Calculated properties

## potassium titanium bromide (K₂TiBr₆) (space group P2₁/c, No. 14)
r2SCAN+rVV10 results
ΔE for Br(s) release: 1.35 eV atom⁻¹
mass fraction released as Br in the first step: 13.2 %

## vacancy-ordered double perovskite Cs₂TiBr₆
r2SCAN+rVV10 results
ΔE for Br(s) release: 1.34 eV atom⁻¹
mass fraction released as Br in the first step: 10.1 %

## LaTeBr (space group Pnma, No. 62)
r2SCAN+D4 results
ΔE for Br(s) release: 2.55 eV atom⁻¹
mass fraction released as Br in the first step: 23.1 %

## IrTe₆Br₃ (space group R3̄c, No. 167)
r2SCAN+D4 results
ΔE for Br(s) release: 0.70 eV atom⁻¹
mass fraction released as Br in the first step: 20.0 %